DFT results

bare TiN(100), one impact of a neutral 50 eV Ar atom, incident at 30° from the normal, on a line that passes 0.06 Å from N at the top and 1.98 Å from Ti 0.2 Å below the top, slab at 0 K
functional: RPBE on r2SCAN geometries
remark: not checked against measurements; one trajectory, not a mean
lasting energy change (of the relaxed slab and whatever left it, at rest, over the untouched slab and the free projectile): 4.34 eV

restructured form of amorphous Al2O3 with F, one impact of a neutral 25 eV Ar atom, normal incidence, aim point 0.1 Å from the highest-lying Al, line–atom distances 0.84 Å (F, 1.3 Å above top) and 0.10 Å (Al, at top), 0 K slab
functional: r2SCAN
remark: not checked against measurements; one trajectory, not a mean; a learned potential made the glass
lasting energy change (of the relaxed slab and whatever left it, at rest, over the untouched slab and the free projectile): 1.40 eV

pristine monoclinic HfO2(-111), one impact of a neutral 50 eV Kr atom, impacting along the normal, with in-plane distances of 0.80 Å from O (1.2 Å below the surface top) and 1.59 Å from Hf (1.2 Å below the surface top), at 0 K
functional: r2SCAN+rVV10 on r2SCAN geometries
remark: not checked against measurements; one trajectory, not a mean
lasting energy change (of the relaxed slab and whatever left it, at rest, over the untouched slab and the free projectile): 6.10 eV

amorphous SiO2 with 4.1 Si-CH3 per nm², one impact of a neutral 25 eV Ar atom, incident along the normal, aimed at a point 0.1 Å from the highest Si atom, on a line that passes 1.28 Å from H 1.7 Å above the top and 1.40 Å from C 0.8 Å above the top, slab at 0 K
functional: RPBE on r2SCAN geometries
remark: not checked against measurements; one trajectory, not a mean; a learned potential made the glass; too near zero to tell its sign
lasting energy change (of the relaxed slab and whatever left it, at rest, over the untouched slab and the free projectile): -0.11 eV

β-Si3N4(0001) with surface densities of 6.0 nm⁻² for OH and 6.0 nm⁻² for NH, one impact of a neutral 50 eV Ar atom, incident along the normal, on a line that passes 1.51 Å from H 1.1 Å above the top and 0.44 Å from H 0.5 Å above the top, slab at 0 K
functional: RPBE on r2SCAN geometries
remark: not checked against measurements; a longer run might end differently; one trajectory, not a mean
lasting energy change (of the relaxed slab and whatever left it, at rest, over the untouched slab and the free projectile): 3.96 eV